| formula | space group | case | functional | result |
|---|---|---|---|---|
| monoclinic ordered Ge0.75Si1.25C | Pm, No. 6 | ε_biax = +1.2% in the (100) plane | DFT (LDA) | density of states within about 0.4 eV of the Fermi level 0.168 states/eV per atom |
| HfMo2N3 | P63/mmc | +3% biaxial strain in the (11-20) plane | DFT (r2SCAN) | density of states within about 0.4 eV of the Fermi level 0.350 states/eV per atom; energy relative to the unstrained cell 39.11 meV/atom; mean in-plane stress, positive in tension 19.44 GPa |
| rhombohedral CoAg2Al2 | R-3m, No. 166 | AFM, alternating (0001) planes | WC | density of states within about 0.4 eV of the Fermi level 0.537 states/eV per atom; largest spin moment on one atom 0.548 μB |
| orthorhombic MgAu2P | Cmcm, No. 63 | - | revPBE | density of states within about 0.4 eV of the Fermi level 0.252 states/eV per atom |